DFT results

We ran r2SCAN on orthorhombic U in Cmcm and found that its crystallographic density D_x is 20.17 g/cm³, its energy relative to competing phases is 0 meV atom⁻¹, its cohesive energy is 5.46 eV atom⁻¹ and its DOS at E_F is 1.90 per eV per atom. Experiment gives it a density of 18.9 g/cm³ (orthorhombic) and a cohesive energy of 5.55 eV per atom (0 K).

We ran r2SCAN on hexagonal Ti₃GeC₂ in P6₃/mmc and found that its crystallographic density D_x is 5.42 g/cm³, its cohesive energy is 6.48 eV atom⁻¹ and its DOS at E_F is 0.325 per eV per atom. In experiments on it, the density is 5.55 g/cm³ (theoretical density from lattice parameters).

We ran PBEsol on orthorhombic Ga₂AlN₃ in Imm2 and found that its crystallographic density D_x is 5.21 g/cm³ and its energy relative to competing phases is 12 meV atom⁻¹.

When cubic Cu₆CoO₈ in Fm-3m is calculated with r2SCAN, the crystallographic density D_x is 5.20 g/cm³, the energy relative to competing phases is 76 meV atom⁻¹, the cohesive energy is 4.16 eV atom⁻¹ and the DOS at E_F is 0.23 per eV per atom.

When monoclinic Sc₃BC₃ in C2/m is calculated with r2SCAN, the crystallographic density D_x is 3.50 g/cm³, the energy relative to competing phases is -5 meV atom⁻¹, the cohesive energy is 6.55 eV atom⁻¹ and the DOS at E_F is 0.20 per eV per atom.

We ran r2SCAN on Zr5C3N2 in R-3m and found that its crystallographic density D_x is 6.81 g/cm³, its energy relative to competing phases is 8 meV atom⁻¹, its cohesive energy is 7.51 eV atom⁻¹ and its DOS at E_F is 0.21 per eV per atom.

When rhombohedral MgScAlO₄ in R3m is calculated with r2SCAN+rVV10, the crystallographic density D_x is 3.56 g/cm³, the energy relative to competing phases is 57 meV atom⁻¹ and the cohesive energy is 6.45 eV atom⁻¹.

We ran r2SCAN on tetragonal Ti₄CoBi₂ in I4/mcm and found that its crystallographic density D_x is 8.18 g/cm³, its energy relative to competing phases is -31 meV atom⁻¹, its cohesive energy is 4.33 eV atom⁻¹ and its DOS at E_F is 0.53 per eV per atom.